{"formula": "Cs2AlGaC4O12", "sg": "P-1", "xc": "SevenNet-0 (machine-learned potential)", "formation energy [eV per atom]": -1.81}
{"formula": "ordered PbMg0.5Zn0.5S2", "sg": "Pmm2", "xc": "PBEsol", "formation energy [eV per atom]": -0.71}
{"formula": "Hf6CN2", "sg": "P-31m", "xc": "SevenNet-0 (machine-learned potential)", "formation energy [eV per atom]": -1.19}
{"formula": "Mo2WS4Se2", "sg": "P3m1", "xc": "r2SCAN+D3(BJ)", "formation energy [eV per atom]": -0.89}
{"formula": "ordered Hg0.5Zn0.5S0.25Te0.75", "sg": "R3m", "xc": "LDA", "formation energy [eV per atom]": -0.25}
{"formula": "CrV2CN2", "sg": "Fmmm", "xc": "HSE06", "remark": "doubtful", "formation energy [eV per atom]": -0.71}
{"formula": "Nb8Ga", "sg": "I4/mmm", "xc": "PBEsol", "formation energy [eV per atom]": -0.08}
{"formula": "PbGaF5", "sg": "C2/c", "xc": "LDA", "remark": "doubtful: it includes the strain energy of another functional's geometry", "formation energy [eV per atom]": -2.67}